low-density a-InGaZnO$_{4}$ (ρ = 5.53 g/cm³), 11 O atoms (those within 4 Å of the defect) at an O vacancy (charge +2; the missing O was bonded to 2 In, 1 Ga and 1 Zn; nearest metals Ga at 2.0 Å, Zn at 2.0 Å, In at 2.2 Å, In at 2.7 Å and In at 2.8 Å) by r²SCAN (remark: not checked against measurements; a learned potential made the glass; without the cell's charged background, about 0.2 eV higher per unit of positive charge) -> average defect-induced change in the initial-state O 1s binding energy of the same atoms 0.34 eV
surface reaction Ni(CH$_{3}$N(CH$_{3}$)CH$_{2}$C(CH$_{3}$)O)(ads) → Ni(ads) + CH$_{3}$N(CH$_{3}$)CH$_{2}$C(CH$_{3}$)O(ads) on NiAl(110), Al/Ni-terminated by rev-vdW-DF2 (remark: this method puts whole depositions too far uphill) -> reaction energy at infinite separation of the adsorbed species 0.29 eV
a-InGaZnO (In:Ga:Zn = 2:3:1), Ga atom (bonded to 4 O at 1.84 to 1.95 Å), pristine structure from quench run 2 by r²SCAN (remark: such values missed their lab check; a learned potential made the glass; the sign means little, as η is near 1) -> ⁷¹Ga quadrupole coupling constant (C_Q) 21.2 MHz, asymmetry η$_{Q}$ of the quadrupole coupling tensor 0.94
4H-carborundum, silver interstitial defect (Ag$_\text{i}$), net spin moment: 1 μB for charge +2, 0 μB for charge +1, metastable defect configuration for charge +1 by HSE (remark: such values missed their lab check) -> 0 K emission peak width (FWHM) for capture of a CBM electron by the +2 charge state 0.36 eV
amorphous HfO$_{2}$ surface with an OH density of 6.7 nm⁻², reaction O-H* + Hf(OtBu)4 → O-Hf(OtBu)3* + tBuOH (Hf(OtBu)4 = tetrakis(tert-butoxo)hafnium) at a full inhibitor layer of bis(dimethylamino)dimethylsilane (bound by SiMe2(NMe2)2 + H* → SiC4H12N* + C2H7N; 1.7 per nm²), less one molecule per cell,, A = 1.19 nm² per cell by HSE06-D3(BJ)//r2SCAN+rVV10 (remark: not checked against measurements; one patch of a glass that a learned potential made) -> TS energy relative to separated reactants -1.14 eV, E$_{TS}$(inhibited) − E$_{TS}$(uninhibited), each at its best site 1.00 eV, reaction energy from the separated reactants to the adsorbed products -1.50 eV, E(separated products) − E(separated reactants) -1.20 eV
Ge-N scission by H$_{3}$PO$_{4}$ at an oxidized Ge nitride surface (aqueous, cluster model Ge(OH)$_{3}$-NH$_{2}$), associative attack at 1 molar etchant, with 3 more water molecules included explicitly by PBE0-D3(BJ)/SMD//B3LYP-D4 (remark: this method missed its lab check; the change with temperature is unreliable) -> log10 of the Eyring rate constant per bond (s⁻¹) at 80 °C and 1 M etchant 6.7, log10 of the Eyring rate constant per bond (s⁻¹) at 160 °C and 1 M etchant 8.0
the second transition state in the aqueous cleavage of the Si-Sb bond of SiH2(OH)-SbH2 (a cluster model of antimony-doped silicon) by HF2⁻, 3 further explicit waters, etchant at 1 mol/L, associative path; at this point: Si-Sb breaks and H transfer by ωB97M-V/SMD//B3LYP-D4 -> bond order (Wiberg) of the Si–Sb linkage to the departing fragment 0.30, q$_{IAO}$(central Si) 1.34 e, net atomic charge of the leaving Sb from IAO population analysis -0.49 e
zero-bias MIM junction of FE Hf$_{0.5}$Zr$_{0.5}$O$_{2}$(001) (Pca2_1) with Mo(110) on both sides, 8 cation planes thick, ordered alloy, bcc Mo strained to fit the film, abrupt single-domain model, polarization counted from cubic fluorite, with 1 O added for each outermost cation at its top interface, at the top electrode by LDA on r2SCAN+rVV10 geometries (remark: the same calculation in r2SCAN+rVV10 missed its lab check; includes any change in the interface's bonding) -> electron barrier change ΔΦ$_{n}$ upon polarization switching (away from the electrode minus toward it) 0.31 eV
β-trisilicon tetranitride (P6$_{3}$/m, #176), substitutional sulfur on the nitrogen site (S$_\text{N}$), at the N site with 3 Si neighbors (average distance 1.73 Å), spin moment 0 μB in the +1 charge state and 1 μB in the 0 charge state by HSE06 + one-dimensional multiphonon theory (remark: one charge is never the lowest (negative U); one vibration describes it poorly; such values missed their lab check badly, and real capture can be far faster) -> direct non-radiative multiphonon capture cross-section for holes at 300 K, defect initially in charge state 0 3.9e-21 cm², direct non-radiative multiphonon capture cross-section for holes at 150 K, defect initially in charge state 0 1.3e-21 cm², direct non-radiative multiphonon capture cross-section for holes at 450 K, defect initially in charge state 0 1.3e-20 cm², direct multiphonon rate coefficient for hole capture at T = 300 K into the defect with initial charge q = 0 4.5e-14 cm³/s, activation energy of the hole capture cross section near 300 K for charge state 0 0.06 eV
Co_2 adsorbed on Si(100)-(2×1) with every dimer terminated as NH$_{2}$–Si–Si–H and all NH$_{2}$ ends on the same side of the row, lowest-energy structure found, surface reactions included by r2SCAN+rVV10 (remark: this method missed its lab check; an atom lies within the surface; it reacts with the surface, and a lower structure may well be missing; the reference is hcp Co, though this method puts fcc lower) -> excess energy per atom relative to the bulk metal 1.19 eV
RuO$_{3}$(OH)* → RuO$_{4}$* + H* on Ru(10-11) by r2SCAN+rVV10//rev-vdW-DF2 (remark: the same calculation in rev-vdW-DF2 missed its lab check; a bond is so stretched that an adsorbate may be little more than its pieces; the barrier may be far too high, as the path may not begin at the reactant's lowest pose) -> transition-state energy relative to the adsorbed reactant 1.42 eV
hydroxylated anatase TiO2(001), with 4.7 terminal OH per nm², surface O atom (bonded to Ti, and to Ti of the adsorbate; 0.3 Å above the adsorbate-free surface's top heavy atom) beside the adsorbed product of the step O-Ti(OiPr)3* + H2O → O-Ti(OH)(OiPr)2* + iPrOH (earlier: Ti(OiPr)4 binds at O-H and loses OiPr as iPrOH), coverage 0.78 per nm² by PBEsol ΔSCF on r2SCAN+rVV10 geometries (remark: its lab check passed, but had no case like this; the real surface's full reconstruction is left out; the product may have lower forms) -> O 1s BE (vs. E$_{vac}$ of the adsorbate-free surface, one-point calibration to experiment) 535.52 eV, XPS chemical shift of O 1s from the substrate component -0.17 eV
AlF$_{2}$I on the Al-terminated (110) surface of Al$_{3}$Ti by optB88-vdW//rev-vdW-DF2 (remark: the same calculation in rev-vdW-DF2 missed its lab check on binding energies) -> harmonic Gibbs free energy of adsorption at 10 Pa and 200 °C -0.93 eV, harmonic Gibbs free energy of adsorption at 10 Pa and 300 °C -0.66 eV, harmonic Gibbs free energy of adsorption at 10 Pa and 400 °C -0.39 eV
carbon–fluorine neutral-atom pair in isolation, pair energy minus the sum of the isolated-atom energies, lowest state found by scalar-relativistic ωB97M-V (remark: not checked against measurements) -> interatomic potential at 0.25 Å 840.8 eV, interatomic potential at 0.3 Å 584.7 eV, interatomic potential at 0.35 Å 421.1 eV, interatomic potential at 0.4 Å 301.5 eV, interatomic potential at 0.45 Å 214.1 eV, interatomic potential at 0.5 Å 150.8 eV
wurtzite AlN doped with 8.33% Sc on the cation sites, (0001) film, 0% biaxial strain, one Al$_{44}$Sc$_{4}$N$_{48}$ SQS by r²SCAN (remark: not checked against measurements) -> longitudinal wave velocity along the c axis at constant electric displacement 10.49 km/s
a-InGaZnO (In:Ga:Zn = 1:2:1), Ga atom (bonded to 5 O; 4.00 Å from the defect) at an O vacancy holding one H (charge -1; as H on metal; the missing O was bonded to 3 Ga; nearest metals Ga at 1.4 Å, Zn at 2.0 Å, Ga at 2.3 Å, Zn at 3.0 Å and Ga at 3.2 Å) by HSE06 on r2SCAN geometries (remark: such values missed their lab check; a learned potential made the glass; metals trap two of the electrons, and in HSE06 such forms are almost never as stable as charge +1) -> ⁷¹Ga quadrupole coupling constant (C_Q) -27.6 MHz
theta-aluminum(III) oxide, aluminum–oxygen divacancy (Vac$_\text{Al}$–Vac$_\text{O}$), charge 0, spin 1/2, on the Al site with 4 O at a mean 1.77 Å and the O site with 3 Al at a mean 1.83 Å, about Cs symmetry, nucleus: Al with 4 O at 1.75 to 1.80 Å, 4.32 Å from the atom with the most spin, mean of 2 alike by DD-PBE0 on HSE06 geometries -> ²⁷Al C$_{Q}$ 5.54 MHz, site spin magnetisation (Voronoi-cell integration) 0.000 electrons
AlMeCl2 adsorbed on bare monoclinic ZrO2(-111), coverage 0.75 per nm², intact by rev-vdW-DF2//r2SCAN+rVV10 (remark: not checked against measurements; counts from the monomer, though the vapour can be largely dimers) -> E$_{ad}$ (negative values indicate attraction to the surface) -2.94 eV
α-quartz SiO2 (P3221), Hf on Si's site, charge 0, atom: Si with 4 O at 1.60 to 1.62 Å, 3.3 Å from the defect by r²SCAN -> QTAIM atomic charge of Si in the ground state 3.22 e, Bader charge difference Δq of Si (defective minus pristine crystal) -0.01 e
an extra Ru atom in amorphous Si2N2O, Fermi level at mid-gap by HSE06 on r2SCAN geometries (remark: not checked against measurements; a learned potential made the glass; no lower charge was tried; the guest binds to a flaw of the glass in some cells) -> energetically favored charge state 0.00 e
α-GeTe, Ge-site Gd by r2SCAN+rVV10 with HSE06 band edges + a hydrogenic model with r2SCAN's band mass (remark: spin-orbit coupling matters here, and is left out; this method missed its lab check; 4f levels left out) -> (0/+1) donor level above the valence band 0.72 eV, (0/+1) donor level below the conduction band 0.00 eV
transition state in the aqueous cleavage of the Ti-O bond of Ti(OH)3-OSi(OH)3 (a cluster model of a silicate of Ti) by acid hydrolysis with H3O⁺, 3 further explicit waters, etchant at 1 mol/L, hydrolysis; at this point: Ti-O breaks by ωB97M-V/SMD//B3LYP-D4 -> bond order (Wiberg) of the Ti–O linkage to the departing fragment 0.04, q$_{IAO}$(central Ti) 1.53 e, net atomic charge of the leaving O from IAO population analysis -0.92 e
the aqueous equilibrium [Cu(NH3)3(H2O)2]²⁺ + NH3 ⇌ [Cu(NH3)4(H2O)]²⁺ + H2O by ωB97M-V/SMD//B3LYP-D4 with 12 explicit outer waters (remark: this method missed its lab check; the method's mean absolute error on like measurements is 1.8 log units) -> binding constant expressed as log10 K at 25 °C 3.5, Δ$_{r}$G° at 25 °C -20.2 kJ/mol
Hf-doped rocksalt Al$_{0.75}$Sc$_{0.25}$N with Hf on 18.8% of cation sites and charge-compensating cation vacancies on 6.25%, fully relaxed Al$_{24}$Sc$_{12}$Hf$_{9}$N$_{48}$ supercell, one special quasi-random structure by r2SCAN+rVV10 -> effective coordination number (ECN) of Sc 5.7, average bond length l$_{av}$ of Sc 2.182 Å, effective coordination number (ECN) of Al 5.6, average bond length l$_{av}$ of Al 2.068 Å, effective coordination number (ECN) of Hf 5.7, average bond length l$_{av}$ of Hf 2.159 Å